{"compound": "Zn2Ga2S5", "space_group": "P1", "method": "derived from HSE06, and from the study of doping limits (r2SCAN, against HSE06's band edges)", "energy span from the hole-doping limit to the electron-doping limit [eV]": 0.48}
{"compound": "Ag3 Cs2 Cu3 Ge8 S24 Si6", "space_group": "R3, No. 146", "method": "HSE06", "computed Eg^dir [eV]": 2.81, "computed Eg (with SOC) [eV]": 2.76}
{"compound": "Al1 Sb1 Te2 Zn2", "space_group": "Cc, No. 9", "method": "r2SCAN+rVV10", "shear modulus G [GPa]": 27, "Young's modulus of elasticity [GPa]": 69}
{"compound": "Fe1 Si1 Tb1", "space_group": "P4/nmm, No. 129", "measured": "saturation moment per atom = 1.37 μB (PbFCl type)", "method": "PBEsol", "remark": "4f moments left out", "net magnetic moment μ [μ_B/atom]": 0.00}